First-principles data

At the HSE06 level, the (010) surface of HgZnSSe in Pm, #6 (6.0 Å film) shows a mean distance to the nearest neighbour of 2.384 Å, a distance between the film's outermost nuclei of 4.332 Å and a shortest distance between two atoms of 2.268 Å.

At the PBEsol level, the (100) surface of TeSe5 in C2, #5 (21.1 Å film) shows a mean distance to the nearest neighbour of 2.460 Å, a distance between the film's outermost nuclei of 19.58 Å and a shortest distance between two atoms of 2.325 Å.

At the PBEsol level, a (110)-cut slab of Sc2HfGa (about 9 Å thick (on the ordered crystal's own axes), with In for the outermost Ga) shows a mean distance to the nearest neighbour of 2.912 Å, a height between the outermost atoms of 7.355 Å and a distance from a replaced site to the nearest atom of the rest of the film of 2.972 Å.

According to r²SCAN, the (100) surface of alpha-Sr2VO4 (3.8 Å film) has a mean distance to the nearest neighbour of 2.034 Å, a distance between the film's outermost nuclei of 2.884 Å and a shortest distance between two atoms of 1.808 Å.

At the r²SCAN level, the (100) surface of YRuSi in P4/nmm, #129 (14.6 Å film) shows a mean distance to the nearest neighbour of 2.571 Å, a distance between the film's outermost nuclei of 12.63 Å and a shortest distance between two atoms of 2.392 Å.

According to HSE06, the (001) surface of CoI2O6 in P2_1, #4 (9.3 Å film) has a mean distance to the nearest neighbour of 1.818 Å, a distance between the film's outermost nuclei of 9.664 Å and a shortest distance between two atoms of 1.766 Å.

According to PBEsol, a (010)-cut slab of AlCu (about 8 Å thick (on the ordered crystal's own axes), with Sn for the outermost Al) has a mean distance to the nearest neighbour of 2.479 Å, a height between the outermost atoms of 6.822 Å and a distance from a replaced site to the nearest atom of the rest of the film of 2.542 Å.

According to r²SCAN, the (100) surface of SrRh2Al2 in P4/nmm, #129 (8.6 Å film) has a mean distance to the nearest neighbour of 2.573 Å, a distance between the film's outermost nuclei of 6.720 Å and a shortest distance between two atoms of 2.387 Å.